Ir₃Mg₂Zn₃ in Amm2
functional: r²SCAN
average DOS within approximately ±0.2 eV of the Fermi level: 0.476 states/eV per atom

HfCuGa5 in P4/mmm
functional: r2SCAN+rVV10
average DOS within approximately ±0.2 eV of the Fermi level: 0.302 states/eV per atom

LaSeSiY in R3m, at the lattice parameters of LaYGeSe
functional: HSE
average DOS within approximately ±0.2 eV of the Fermi level: 0.141 states/eV per atom

BNiScZn₂ in P4/mmm
functional: HSE
average DOS within approximately ±0.2 eV of the Fermi level: 0.262 states/eV per atom

BaCd₂Ge₂ in I4/mmm
functional: HSE
average DOS within approximately ±0.2 eV of the Fermi level: 0.198 states/eV per atom

Ag₄CaSb₂ in R3̄m
functional: DFT-LDA
average DOS within approximately ±0.2 eV of the Fermi level: 0.177 states/eV per atom

RuY₂Zn₂ in I4/mmm, at the lattice parameters of Sc₂RuZn₂
functional: r2SCAN+D3(BJ)
average DOS within approximately ±0.2 eV of the Fermi level: 0.348 states/eV per atom

Ge₂Si₃Sn₅ in Imm2
functional: optB88-vdW
average DOS within approximately ±0.2 eV of the Fermi level: 0.113 states/eV per atom

IrRuSe₆Sr in P312
functional: GGA-PBEsol
average DOS within approximately ±0.2 eV of the Fermi level: 0.461 states/eV per atom

Ni₅Ti in Cmmm, uniaxially strained by -2% along [001]
functional: HSE
average DOS within approximately ±0.2 eV of the Fermi level: 0.476 states/eV per atom
energy difference ΔE with respect to the unstrained lattice: 2.447 meV/atom
σ_uniaxial (tensile > 0): -3.321 GPa

AgAuCuZn in F4̄3m
functional: HSEsol
average DOS within approximately ±0.2 eV of the Fermi level: 0.231 states/eV per atom
average vF: 15.13 10⁵ m/s

C₃NNbTi₃ in Amm2
functional: GGA-PBEsol
average DOS within approximately ±0.2 eV of the Fermi level: 0.323 states/eV per atom
modulus of rigidity (Hill average): 210.1 GPa
polycrystalline Young's modulus (Hill): 507.2 GPa
Poisson's ratio (Hill): 0.207
vL (polycrystal): 9.801 km s⁻¹
aggregate shear-wave velocity VS: 5.959 km s⁻¹

AlAu₂CaGa in I4̄m2
functional: GGA-PBEsol
average DOS within approximately ±0.2 eV of the Fermi level: 0.464 states/eV per atom
modulus of rigidity (Hill average): 16.51 GPa
polycrystalline Young's modulus (Hill): 46.50 GPa
C11: 84.87 GPa
C12: 77.97 GPa
C13: 83.58 GPa

CrN₃Sc₂ in I4/mmm, at the lattice parameters of Sc₂TiN₃
functional: vdW-DF-C09
average DOS within approximately ±0.2 eV of the Fermi level: 0.284 states/eV per atom
degree of spin polarisation around EF: 67.67 %
largest local magnetic moment (spin contribution): 2.604 μ_B

Mo2N in Pnnm
functional: optB88-vdW
average DOS within approximately ±0.2 eV of the Fermi level: 0.642 states/eV per atom

SrPt3Si2 in P6/mmm
functional: TM
remark: doubtful
average DOS within approximately ±0.2 eV of the Fermi level: 0.544 states/eV per atom

Ni₃SiZn₃ in R3̄m, at the lattice parameters of Ni₃Zn₃Ga
functional: GGA-PBEsol
remark: doubtful
average DOS within approximately ±0.2 eV of the Fermi level: 0.500 states/eV per atom

CuGeTi in P6̄2m
functional: HSE12+SOC
average DOS within approximately ±0.2 eV of the Fermi level: 0.470 states/eV per atom

AgPdY₂ in Amm2
functional: HSE
average DOS within approximately ±0.2 eV of the Fermi level: 0.508 states/eV per atom
average vF: 5.183 10⁵ m/s

AgGeTi₆ in P6̄m2, at the lattice parameters of Ti₆AgSn
functional: HSE
remark: doubtful: the average over energy may be far from the value at the Fermi level itself, and can even change the other way
average DOS within approximately ±0.2 eV of the Fermi level: 0.712 states/eV per atom

PSbZr₂ in P6₃/mmc
functional: DFT-LDA
average DOS within approximately ±0.2 eV of the Fermi level: 0.241 states/eV per atom

Si2CGe in P63mc, -1.5% biaxial strain in the (0001) plane
functional: r2SCAN+D3(BJ)
average DOS within approximately ±0.2 eV of the Fermi level: 0.177 states/eV per atom
energy difference ΔE with respect to the unstrained lattice: 4.836 meV/atom
mean in-plane stress σ∥ (positive = tensile): -3.605 GPa

Ba2ZnCuAl6 in R-3m
functional: r²SCAN
average DOS within approximately ±0.2 eV of the Fermi level: 0.482 states/eV per atom

Cu3Sn4 in C2/m, +2.25% shear strain between [100] and [010]
functional: HSE12
average DOS within approximately ±0.2 eV of the Fermi level: 0.296 states/eV per atom
energy difference ΔE with respect to the unstrained lattice: 0.846 meV/atom
stress in shear: 0.635 GPa

CoB in Cmcm
functional: revTPSS
average DOS within approximately ±0.2 eV of the Fermi level: 0.345 states/eV per atom
average vF: 3.220 10⁵ m/s

As₂Zn in P3̄m1, at the lattice parameters of HgAs₂
functional: DFT-LDA
average DOS within approximately ±0.2 eV of the Fermi level: 0.337 states/eV per atom
average vF: 8.377 10⁵ m/s

PbSi3CGe3 in Pmm2, +3.6% biaxial strain in the (100) plane
functional: GGA-PBEsol
average DOS within approximately ±0.2 eV of the Fermi level: 0.057 states/eV per atom
energy difference ΔE with respect to the unstrained lattice: 27.64 meV/atom
mean in-plane stress σ∥ (positive = tensile): 5.631 GPa

Cu₃Rh₂ in R3̄m
functional: optB88-vdW
average DOS within approximately ±0.2 eV of the Fermi level: 0.882 states/eV per atom

GeNV₂ in P6₃/mmc, at the lattice parameters of Ti₂GeN
functional: HSE
average DOS within approximately ±0.2 eV of the Fermi level: 0.647 states/eV per atom

Mo2Cu3Ag3 in Amm2
functional: r²SCAN
average DOS within approximately ±0.2 eV of the Fermi level: 0.823 states/eV per atom

MoSi2-type PdZr₂, [110]–[001] shear strain: +4.5%
functional: r2SCAN+SOC
average DOS within approximately ±0.2 eV of the Fermi level: 0.642 states/eV per atom
average vF: 4.497 10⁵ m/s
energy difference ΔE with respect to the unstrained lattice: 7.664 meV/atom
stress in shear: 2.787 GPa

GaInS₂ in I4/mcm, at the lattice parameters of InAlS₂
functional: GGA-PBEsol
average DOS within approximately ±0.2 eV of the Fermi level: 0.064 states/eV per atom